Calculated properties

With r²SCAN, we obtain for the (10-10) surface of CdS in P63/mmc (13.2 Å film) a mean distance to the nearest neighbour of 2.700 Å, a distance between the film's outermost nuclei of 12.18 Å and a shortest distance between two atoms of 2.672 Å.
With PBE+D3(BJ), we obtain for a two-dimensional (2D) nanosheet of InVSe4 in Pmn21 (layer count 1) a mean distance to the nearest neighbour of 2.496 Å, a height between the outermost atoms of 3.266 Å, a lattice constant a of 3.470 Å and a lattice constant b of 6.578 Å.
With r²SCAN, we obtain for the (10-10) surface plane of layered hexagonal aluminum nitride in P63/mmc (film 11.4 angstroms in thickness) a mean distance to the nearest neighbour of 1.884 Å, a distance between the film's outermost nuclei of 9.553 Å and a shortest distance between two atoms of 1.856 Å.
With GGA-PBEsol, we obtain for the (010) surface plane of PtPdSi2 in P21/m (film 5.3 angstroms in thickness) a mean distance to the nearest neighbour of 2.382 Å, a distance between the film's outermost nuclei of 3.422 Å and a shortest distance between two atoms of 2.356 Å.